DFT results

Compound  Space group  Theory  Remark  Formation energy [eV per atom]
monoclinic RbAuSeS2  C2/c, monoclinic  r2SCAN+D4  -  -0.6
monoclinic NiPdPt6Ge4  Pm, monoclinic  HSE06  -  -0.5
Co3Pd3HfGe4  Pm  WC  doubtful: it includes the strain energy of another functional's geometry  -0.4
monoclinic Cu2In2Sb  C2/m, monoclinic  PET-MAD-S 1.6 (machine-learned potential)  -  0.1
trigonal Cu2Ag7  P-31m, trigonal  MACE-MPA-0 (machine-learned potential)  -  0.1
orthorhombic TaWSe4  Pmma, orthorhombic  optB86b-vdW  doubtful: it includes the strain energy of another functional's geometry  -0.7
SnSi3C  Cm  BLYP  doubtful: it includes the strain energy of another functional's geometry  0.4
tetragonal Ba4Ti3SnS12  I4mm, tetragonal  r2SCAN  -  -1.7